DFT results

## low-density a-InGaZnO$_{4}$ (ρ = 5.24 g/cm³), In atom (with a share of the trapped electrons; neighbours O at 2.09, 2.17, 2.23 and 2.46 Å; nearest metal In at 2.96 Å; 2.99 Å from the defect) at interstitial H (charge -1; as a hydroxyl; nearest metals Ga at 2.5 Å, In at 2.6 Å, Zn at 2.8 Å, In at 3.0 Å and In at 3.1 Å)
DFT (r2SCAN) results
remark: such values missed their lab check, which had only other elements; a learned potential made the glass; metals trap two of the electrons, and in HSE06 such forms are almost never as stable as charge +1
quadrupole coupling C_Q of ¹¹⁵In: -153 MHz
field-gradient asymmetry η: 0.69